| compound | system | theory | remark | aluminum–vacancy separation for the 4 closest aluminum atoms [Å] |
|---|---|---|---|---|
| zinc-blende AlP | vacancy on P's site, in the q = +1 charge state | DFT (PBEsol) | a lower structure may have been missed; this charge state may not be the stable one | 2.31 |